At the r2SCAN, from the Fermi surface level, InTi4N3 (space group No. 166) shows a ⟨ħω_p⟩ of 2.12 eV. At the r2SCAN+rVV10, from the Fermi surface level, Sr5In4N2 (space group No. 71) shows a ⟨ħω_p⟩ of 3.36 eV. At the r2SCAN+rVV10, from the Fermi surface level, Ir2Pt2Be5 (space group No. 139) shows a ⟨ħω_p⟩ of 5.73 eV. At the r2SCAN, from the Fermi surface level, Sc2W2AlC2N (space group R-3m) shows a ⟨ħω_p⟩ of 1.27 eV. According to r2SCAN, from the Fermi surface, Pd5TlAs (space group No. 123) has a ⟨ħω_p⟩ of 3.17 eV. At the r2SCAN, from the Fermi surface level, Hf4H3 (space group No. 166) shows a ⟨ħω_p⟩ of 3.37 eV. At the r2SCAN+D4, from the Fermi surface level, TaNbSe (space group No. 129) shows a ⟨ħω_p⟩ of 3.07 eV. According to r2SCAN, from the Fermi surface, SrPdSi (space group No. 198) has a ⟨ħω_p⟩ of 2.58 eV. According to r2SCAN+rVV10, from the Fermi surface, Ba2Pd2I (space group No. 194) has a ⟨ħω_p⟩ of 2.65 eV. At the PBEsol, from the Fermi surface level, Ba3PdN (space group No. 63) shows a ⟨ħω_p⟩ of 2.06 eV. According to r2SCAN, from the Fermi surface, MoBe12 (space group I4/mmm) has a ⟨ħω_p⟩ of 4.03 eV. At the r2SCAN, from the Fermi surface level, La2C2Cl (space group No. 15) shows a ⟨ħω_p⟩ of 2.84 eV. At the r2SCAN+rVV10, from the Fermi surface level, NdIr2PtB2 (space group No. 65) shows a ⟨ħω_p⟩ of 5.10 eV. At the r2SCAN+rVV10, from the Fermi surface level, CrP2 (space group No. 12) shows a ⟨ħω_p⟩ of 2.19 eV. At the r2SCAN+rVV10, from the Fermi surface level, Ca5Zn3 (space group No. 140) shows a ⟨ħω_p⟩ of 3.11 eV. According to r2SCAN, from the Fermi surface, NiIrBe2 (space group No. 225) has a ⟨ħω_p⟩ of 7.17 eV.